DFT results

Task: estimate the transition-state theory on r²SCAN+rVV10 result for the reaction O-H* + Mo(NMe2)4 → O-Mo(NMe2)3* + HNMe2 (Mo(NMe2)4 = tetrakis(dimethylamido)molybdenum) at a full inhibitor layer of acetic acid (bound by AcOH + OH* → C2H3O2* + H2O; 3.4 per nm²), less one molecule per cell, on amorphous SiO2 with 4.1 OH per nm² (1.45 nm² cell, gas at 10 Pa) (remark: not checked against measurements; one patch of a glass that a learned potential made; the slab has a lower form; with estimated vibrations).
Answer: Arrhenius activation energy of desorption of the gaseous product (250 °C) 0.82 eV, log10 of the prefactor of desorption of the gaseous product in s⁻¹ (250 °C) 18.9 and log10 of the rate constant of desorption of the gaseous product in s⁻¹ (250 °C) 11.0